DFT results

Formula, Symmetry, Functional, Result
Hf4MnCu, "P4/mmm, #123", r2SCAN, electron population outside the atomic regions per formula unit 0.31
Ti2MoMn3, "P4/mmm, #123", r2SCAN, modulus of elasticity in shear 101 GPa; E 257 GPa; lateral contraction ratio ν 0.27; ρ 7.51 g cm⁻³; bulk modulus −V(∂P/∂V) 188 GPa; AU 0.36
FeCu2, "I4/mmm, #139", r2SCAN, interband ε2 averaged over 800–2500 nm 21
Li4RuTcO6, "C2, #5", HSE06, theoretical energy gap 2.1 eV